DFT results

[r2SCAN] amorphous In-Ga-Zn-O (In:Ga:Zn = 5:1:3), In atom (bonded to 5 O; 3.83 Å from the defect) at an O vacancy holding one H (charge -1; as H on metal; the missing O was bonded to 3 In and 1 Zn; nearest metals In at 1.6 Å, In at 2.0 Å, Zn at 2.1 Å, In at 2.7 Å and In at 3.4 Å) (remark: such values missed their lab check, which had only other elements; a learned potential made the glass; it may ionize in a larger cell; metals trap two of the electrons, and in HSE06 such forms are almost never as stable as charge +1): indium-115 quadrupolar coupling C_Q = -227 MHz, EFG asymmetry parameter η = 0.27
[HSE06 on r2SCAN geometries] amorphous Ga-Zn-O with Ga:Zn = 5:1, Zn atom (bonded to 4 O; 3.08 Å from the defect) at an O vacancy (charge 0; the missing O was bonded to 3 Ga; nearest metals Ga at 1.4 Å, Ga at 1.6 Å, Ga at 2.0 Å, Ga at 2.8 Å and Zn at 3.1 Å) (remark: such values missed their lab check; a learned potential made the glass): ⁶⁷Zn quadrupole coupling constant (C_Q) = -26.9 MHz
[r2SCAN+rVV10//rev-vdW-DF2] Si2Cl6 adsorbed on Co/Si-terminated CoSi(100) precovered with 3.4 CO per nm², 1.17 nm² cell (remark: the same calculation in rev-vdW-DF2 missed its lab check on clean surfaces; an adsorbed state may be short-lived; the slab's lower magnetic state isn't used): adsorption energy difference from the bare surface (positive if weaker) = 0.69 eV
[DD-PBE0 on HSE06 geometries] wurtzite AlN, O at the N position paired with Ti at the Al position, charge -1, spin 3/2, about C1 symmetry, nucleus: Al with 1 O at 1.80 Å and 3 N at 1.86 to 1.88 Å, 3.21 Å from the atom with the most spin (remark: the isotropic part lacks core polarization): isotropic hyperfine parameter a for ²⁷Al = 8.38 MHz, b(²⁷Al) = (A_∥ − A_iso)/2 = 0.57 MHz
[HSE06 on r2SCAN geometries] In2O3 (Ia-3) with As on 3.12% of the In sites (9.5×10²⁰ cm⁻³), periodic array of neutral dopants, site beside 6 O, at the undoped r2SCAN lattice, site symmetry 1, no spin-orbit coupling (remark: not checked against measurements; another form is close in energy, and other methods may prefer it; the conduction band edge is ill-defined): change in energy on doping of the lowest level arising from the conduction band edge splitting = -1.283 eV, fraction of conduction-band-edge spectral weight in the lowest of the split levels = 26 %, energy shift on doping of the second-lowest component of the split conduction band minimum = 0.354 eV, Bloch spectral weight of the next-to-lowest level of the split CB edge = 71 %
[RPBE//rev-vdW-DF2] the reaction HCOOH* → COOH* + H* on Ir(111) precovered with 3.1 acac per nm², 1.61 nm² cell, acac: acetylacetonate (remark: the layer rearranges into a lower form than its reference; the layer has a lower arrangement that the search missed; counts from the reactant's rearranged layer; the top may be too high, as its layer is in a higher form than the reactant's; the search may have missed a lower arrangement of the layer): barrier height from the adsorbed reactant to the transition state = 2.16 eV
[r2SCAN+rVV10 with HSE06 band edges] Al4Sb3As (P-43m, No. 215), Pd interstitial, an ordered alloy (remark: a lower state may be missing; unreliable, as a larger cell changes the relaxation energy greatly): reorganization energy for electron capture by the q = +1 defect = 0.24 eV
[ωB97X-D3(BJ)] gas-phase reaction SiCl2F2 + HF → SiClF3 + HCl: r(Si–Cl) of the reacting bond in the first reactant = 2.01 angstrom, Mayer's bond order for the reacting silicon-chlorine bond in the first-listed reactant = 1.27, Si partial charge in the first reactant (Hirshfeld scheme) = 0.50 e, r(H-F) for the reacting bond of reactant 2 = 0.93 angstrom, H-F Mayer BO (reacting bond, reactant 2) = 0.97
[RPBE ΔSCF on r2SCAN+rVV10 geometries] pristine NiSi(010) in the Pnma setting with b as the smallest lattice parameter, F atom (in F2S; bonded to S; F-S 1.62 Å) of reacted SF4 (split into F2S (on Ni) and 2 × F (on Si)), coverage 0.89 per nm² (remark: its lab check passed, but had no case like this; the thin slab distorts; the surface is metastable, as it has a lower form; other products may be lower): binding energy of the F 1s photoemission line (zero at the Fermi level, calibrated using one measured line) = 685.17 eV
[r2SCAN+rVV10] otherwise H-terminated Ge(001)-(2×1), reaction SnH2* → Sn* + H2(g) (elimination from an adsorbed fragment; the group's H leaves with one of its own H atoms) bridging neighbouring atoms of two dimers in one row (Ge and Ge), 2.56 nm² cell: zero-point energy correction to the activation energy = -0.09 eV, difference in zero-point energy between the separated products and the reactant state (products minus reactant) = -0.07 eV
[LAK on r2SCAN geometries] AlSb (F-43m) with Si on 3.12% of the Sb sites (5.4×10²⁰ cm⁻³), periodic array of neutral dopants, at the undoped r2SCAN+rVV10 lattice, no spin-orbit coupling (remark: not checked against measurements): number of free holes contributed by each dopant atom = 1
[LAK on r2SCAN geometries] amorphous In-Ga-Zn-O (In:Ga:Zn = 2:1:3), O atom (bonded to 3 In; 3.31 Å from the defect) at an O vacancy (charge +2; the missing O was bonded to 2 In and 2 Zn; nearest metals In at 2.4 Å, In at 2.4 Å, Zn at 2.6 Å, Zn at 3.4 Å and Zn at 3.5 Å) (remark: such values missed their lab check; a learned potential made the glass): ¹⁷O C_Q = 5.60 MHz